| Formula | Symmetry | System | Functional | Remark | Result | experimental value |
|---|---|---|---|---|---|---|
| Ga2InSc3N6 | Cm, no. 8 | (001)-plane biaxial strain: -0.75% | PBEsol | - | cell volume per atom 11 A^3/atom | - |
| PdOs3Li3O8 | R-3m, no. 166 | - | LDA+U | - | magnetic moment 0.2 μ_B/atom | - |
| GaAl2K | F-43m, no. 216 | at the lattice parameters of KIn2Ga | PBEsol | - | average nearest-neighbour interatomic distance 3.220 Å; mean Al-site bond distance (CN = 8) 3.220 Å | - |
| Al3Se2S | Cm, no. 8 | - | PBE+D3(BJ) | - | formation enthalpy -0.7 eV per atom | - |
| NiMnCoFe | Pmmm, no. 47 | - | PET-OMat-S (machine-learned potential) | - | cell volume per atom 11 A^3/atom | - |
| Hf2SrBaO6 | P4/mmm, no. 123 | -2% strain applied along the [001] axis | PBEsol | - | calculated band gap E_g 3.6 eV | - |
| NbTaLi2S6 | Pmc21, no. 26 | - | rev-vdW-DF2 | - | cell volume per atom 20 A^3/atom | - |
| Al3YO6 | R3, no. 146 | - | PBEsol | doubtful | hole conductivity effective mass (directional harmonic mean) 1.034 m₀ | - |
| Sn2Sr | P6/mmm, no. 191 | at the lattice parameters of SrGa2 | SCAN | doubtful | mean magnitude of the group velocity on the Fermi surface 6.711 10⁵ m/s | - |
| Ni4SnSi | P-6m2 | - | PBEsol | - | mean density of states in a window of roughly ±0.2 eV centred on E_F 0.574 states/eV per atom | - |
| S | P3121, no. 152 | - | PBE+D3 | - | calculated band gap E_g 2.0 eV | S (Fddd): band gap 2.6 eV (300 K) |
| AlIn3O6 | Cm | - | PBE | - | CBM effective mass 0.20 m₀ | - |
| Si3ZrO8 | Cmmm | - | r²SCAN | - | cell volume per atom 10 A^3/atom | - |
| Al3Cu2Ru5 | P2/m, no. 10 | at a pressure of 10 GPa | PBEsol | - | mean density of states in a window of roughly ±0.2 eV centred on E_F 0.980 states/eV per atom | - |
| Co3MgO4 | P2/m, no. 10 | -2.4% strain applied along the [010] axis | rigid-ion Morse (force field) | doubtful | strain energy per atom 4.485 meV/atom; σ_uniaxial (tensile > 0) -6.366 GPa | - |
| perovskite KMgF3 | Pm-3m | - | PBEsol | - | calculated minimum direct energy gap 7.427 eV | - |
| Cd2SeTe | P-4m2 | - | PET-MAD-S 1.6 (machine-learned potential) | without LO-TO splitting | maximum zone-center phonon frequency (no LO-TO splitting) 160 cm^-1 | - |
| TaLaBa2O6 | R-3, no. 148 | - | LDA | doubtful: it includes the strain energy of another functional's geometry | formation enthalpy -3.5 eV per atom | - |
| MnCdSeTe | Cm, no. 8 | +0.75% strain applied along the [100] axis | PBEsol | - | cell parameter a 7.453 Å; b-axis lattice constant 4.334 Å; unit-cell parameter c 7.529 Å; ρ 5.414 g/cm^3; average nearest-neighbour interatomic distance 2.557 Å; shortest bond length from Cd to its first coordination sphere 2.646 Å | - |
| ordered W0.5Mo0.5N | C2/m, no. 12 | +2.4% strain applied along the [010] axis | PBE | - | mean density of states in a window of roughly ±0.4 eV centred on E_F 0.450 states/eV per atom | - |
| GaIn3Se3S | P3m1, no. 156 | - | r²SCAN | - | hole conductivity effective mass (directional harmonic mean) 0.239 m₀ | - |
| fluorite-type ScH2 | Fm-3m, no. 225 | - | r²SCAN | - | mean density of states in a window of roughly ±0.2 eV centred on E_F 0.223 states/eV per atom; mean magnitude of the group velocity on the Fermi surface 5.921 10⁵ m/s | - |
| In7Pt3 | Im-3m, no. 229 | - | PW91 | - | calculated band gap E_g 0.0 eV | - |
| PtHfSi | F-43m, no. 216 | - | PBE | - | elastic stiffness c44 80.05 GPa; ν_VRH 0.323; longitudinal wave speed c_L in a polycrystal 4.599 km/s; S-wave velocity of the polycrystalline material 2.351 km/s; elastic-constant Debye temperature T_D 293.9 K | - |